Computed values

r²SCAN run on hafnium zinc boride (Hf2ZnB2) (space group P-6m2) finished: surface energy weighted by Wulff facet area fractions = 1.968 J/m², flatness of the equilibrium crystal shape = 1.09, elongation of the equilibrium crystal shape = 1, equilibrium morphology sphericity = 0.95, E_form (5 nm NP) = -0.424 eV/atom
r2SCAN+rVV10 run on intermetallic SrRhSn4 (space group I4/mcm) finished: compression modulus = 56 GPa
r2SCAN, for its lowest face run on lanthanum niobium nitride (La3Nb2N6) (space group I4/mmm) finished: γs = 1.08 J/m², work function Φ = 2.00 eV
the study of a defect (r2SCAN+rVV10, against HSE06's band edges) run on Cu2In2Te3S (space group C2), interstitial Co finished: energy of formation of the defect with the Fermi energy at the gap centre, in the growth limit that favours it = 1.58 eV, energy to form the interstitial from its elemental reservoir at a mid-gap Fermi level = 1.58 eV